DFT results

Task: estimate the one-shot HSE06 on r2SCAN+rVV10 orbitals and geometries result for a free-standing (100) film of 8 cation layers cut from non-polar orthorhombic (Pbcn) Hf0.5Zr0.5O2 (indexed on a 4.9 × 5.7 × 5.2 Å cell, Hf and Zr in alternate planes, bare) (remark: this method missed its lab check; the k-mesh can miss a band edge).
Answer: ionisation energy from the bulk band edge (mean of both faces) 8.67 eV

Q: What does HSE06 on r2SCAN+rVV10 geometries give for an unsupported (001) nanosheet comprising 6 cationic layers of orthorhombic Pca21-HfO2 (polar axis c, at -3% biaxial strain, bare, faces named by its polarization as cut) (remark: not checked against measurements; the film left that phase as it relaxed, and what it became depends on the search; the k-mesh can miss a band edge)?
A: The ionisation energy E_I on the P+ side is 8.50 eV, the ionization potential of the negatively polarized surface is 8.52 eV, the EA of the positively polarized surface is 3.02 eV, the electron affinity (EA) on the face with negative polarisation charge is 3.03 eV and the computed band gap (counting any surface states) is 5.5 eV.

Q: What does r2SCAN+rVV10 give for a free-standing (001) film of 12 cation layers cut from monoclinic (P21/c) ZrO2 (bare) (remark: the same calculation in HSE06 missed its lab check; the k-mesh can miss a band edge)?
A: The ionisation energy from the bulk band edge (mean of both faces) is 7.57 eV.

Task: estimate the r2SCAN+rVV10 result for a (100)-cut slab of θ-Al2O3 (C2/m) with 6 cationic layers and vacuum on both sides (indexed on a 11.8 × 2.9 × 5.6 Å cell, 2×1 cell, with 3 H2O taken up on each face per 33 Å² cell) (remark: the same calculation in HSE06 missed its lab check; some molecules are loosely bound and turn easily; sensitive to the arrangement of H; the k-mesh can miss a band edge).
Answer: ionisation energy from the bulk band edge (mean of both faces) 5.48 eV

Q: What does r2SCAN+rVV10 give for an unsupported 4-cation-layer slab model of the brookite TiO2 (111) surface (indexed on a 9.2 × 5.4 × 5.1 Å cell, bare) (remark: the same calculation in HSE06 missed its lab check; the k-mesh can miss a band edge)?
A: The ionisation energy from the bulk band edge (mean of both faces) is 7.57 eV.

Q: What does r2SCAN+rVV10 give for a free-standing (100) film of 8 cation layers cut from rock salt (Fm-3m) MgO (2×2 cell, with 4 HF taken up on each face per 35 Å² cell) (remark: the same calculation in HSE06 missed its lab check; it may have no barrier to the lower form; sensitive to the arrangement of H; only metastable; the k-mesh can miss a band edge)?
A: The ionization energy from the bulk VBM at the surface with the higher vacuum level is 8.72 eV and the E_vac − E_VBM(bulk) on the side with the lower vacuum level is 6.35 eV.